DFT results

DFT-LDA run on CsLiCdF6 [P-31c] (remark: doubtful: it includes the strain energy of another functional's geometry) finished: E_form = -2.13 eV atom⁻¹
RPA@r²SCAN run on TaIr3 [I4/mmm] finished: E_form = -0.66 eV atom⁻¹
vdW-DF-cx run on InGa3BAs5 [R3m] (remark: doubtful: it includes the strain energy of another functional's geometry) finished: E_form = -0.08 eV atom⁻¹
r2SCAN meta-GGA run on LaGeNbO6 [P-31c] finished: E_form = -2.83 eV atom⁻¹